DFT results

Q: What does PBEsol give for a Ta4W(310) slab [I4/m, no. 87]?
A: The surface formation energy is 2.82 J m⁻².

Task: estimate the r2SCAN result for a Li6ZnGe2(10-1) slab [C2/m, no. 12] (remark: perhaps lowered by a distortion).
Answer: surface formation energy 0.52 J m⁻²